r²SCAN ΔSCF on r²SCAN+rVV10 geometries predicts that a Ga atom (bonded to 3 Cl, and to O of the surface) of intact adsorbed GaCl3 on trimethylsilylated α-cristobalite SiO2(101) (2.4 OSiMe3/nm², 2.4 OH/nm²) (coverage 0.61 per nm²) (remark: its lab check passed, but had no case like this; one of several forms of this termination; its calibration, in a metal, may not carry over) has a core-level Ga 2p3/2 binding energy (from the vacuum level of the adsorbate-free surface, calibrated to one measured line) of 1123.91 eV.

HSE06 ΔSCF on r²SCAN+rVV10 geometries gives a Ga atom (in CH2Ga; bonded to C, and to 3 O of the surface) of the adsorbed product of the step O-GaMe2* → O-Ga(CH2)* + CH4 (earlier: GaMe3 binds at O-H and loses Me as CH4) on OH-covered β-Ga2O3(010) (terminal hydroxyl density 5.8 nm⁻², bridging hydroxyl density 5.8 nm⁻²) (coverage 0.73 per nm²) (remark: its lab check passed, but had no case like this; its calibration, in a metal, may not carry over; the product may have lower forms) a core-level Ga 2p3/2 binding energy (from the vacuum level of the adsorbate-free surface, calibrated to one measured line) of 1122.99 eV.

PBEsol ΔSCF on r²SCAN+rVV10 geometries gives a Ga atom (in C2H6Ga; bonded to 2 C, and to Ge of the surface) of reacted GaMe3 (split into C2H6Ga (on Ge) and CH3 (on Si)) on (100)-oriented Si0.5Ge0.5 with a bare surface (tilted dimers, p(2×2) superstructure) (coverage 0.82 per nm²) (remark: its lab check passed, but had no case like this; one random arrangement of the alloy; its calibration, in a metal, may not carry over; other products may be lower) a core-level Ga 2p3/2 binding energy (from the vacuum level of the adsorbate-free surface, calibrated to one measured line) of 1121.86 eV.

r²SCAN ΔSCF on r²SCAN+rVV10 geometries predicts that a surface Ga atom (bonded to 3 N, and to O of the adsorbate; level with the adsorbate-free surface's top heavy atom) beside intact adsorbed iPrOH on clean GaN(10-10) (coverage 1.01 per nm²) (remark: its lab check passed, but had no case like this; its calibration, in a metal, may not carry over; at best metastable, as a reacted form is lower) has a core-level Ga 2p3/2 binding energy (from the vacuum level of the adsorbate-free surface, calibrated to one measured line) of 1121.88 eV.

HSE06 ΔSCF on r²SCAN+rVV10 geometries predicts that a surface Ga atom (bonded to 3 As, and to O of the adsorbate; 0.6 Å below the adsorbate-free surface's top heavy atom) beside intact adsorbed H2O2 on clean In0.5Ga0.5As(110) (coverage 0.69 per nm²) (remark: its lab check passed, but had no case like this; the alloy is an ordered stand-in; its calibration, in a metal, may not carry over; at best metastable, as a reacted form is lower) has a core-level Ga 2p3/2 binding energy (from the vacuum level of the adsorbate-free surface, calibrated to one measured line) of 1121.98 eV.